Ge-Ge bond oxidation of Ge(GeH3)2(OH)-GeH3 (germanium cluster model) by H2O2 with NH3 in aqueous solution, +3 explicit H2O, [preassociated etchant] = 1 M, stepwise oxidation
functional: ωB97M-V/SMD//B3LYP-D4
remark: this method missed its lab check; the change with temperature is unreliable; ωB97M-V's barriers for Ge and SiGe are far above those from measured etch rates
activation free energy at 80 °C (largest rise from the reactants or any earlier minimum): 119.1 kJ/mol
lg(k/s⁻¹) per bond from Eyring theory at 80 °C and c(preassociated etchant) = 1 mol/L: -4.7

gaseous Ni(OH)2, name: dihydroxonickel
functional: binary-encounter-Bethe (BEB) theory on Hartree-Fock orbitals with an ωB97M-V threshold
remark: not checked against measurements
total cross section for ionization by electron impact at 12 eV: 0.0239 Å²